* trigonal Co2Sn3 [P-3m1]: SevenNet-l3i5 (machine-learned potential) formation energy from the elements -0.01 eV atom⁻¹
* KScSeTe [R3m]: MACE-MPA-0 (machine-learned potential) GH 20.94 GPa, VRH-averaged elastic modulus E 52.14 GPa, elastic constant C11 65.76 GPa, elastic constant C12 17.47 GPa, elastic constant C13 19.22 GPa, elastic constant C33 63.70 GPa